DFT results

* amorphous InGaZnO4 quenched at 270 K/ps, O atom (neighbours Zn at 1.99 Å (which has 4 O), Zn at 2.03 Å (4 O), Ga at 2.09 Å (5 O), In at 2.19 Å (6 O); 3.19 Å from the defect) at an O vacancy holding two H (charge 0; as two H on metals; the missing O was bonded to 1 In, 1 Ga and 2 Zn; nearest metals Ga at 1.9 Å, Zn at 2.1 Å, Zn at 3.1 Å, In at 3.3 Å and In at 3.4 Å): r2SCAN (remark: such values missed their lab check; a learned potential made the glass; includes a lasting rearrangement of the glass) ¹⁷O quadrupole coupling C_Q (eQV_zz/h) -2.39 MHz, quadrupolar asymmetry 0.68